AlB₃N₃As (space group Pmm2, no. 25); revPBE+D3(BJ) (remark: doubtful); hole mass (harmonic mean over directions): 0.405 m_e